First-principles data

LAK on r2SCAN geometries gives an O atom (bonded to 2 In, 1 Ga and 1 Zn; 3.90 Å from the defect) at an O vacancy (charge +2; the missing O was bonded to 2 Ga and 1 Zn; nearest metals Ga at 1.8 Å, Zn at 2.0 Å, Ga at 2.1 Å, Ga at 3.3 Å and Ga at 3.7 Å) in low-density amorphous InGaZnO4 (5.53 g/cm³) (remark: such values missed their lab check; a learned potential made the glass) a quadrupole coupling C_Q of ¹⁷O of 1.93 MHz.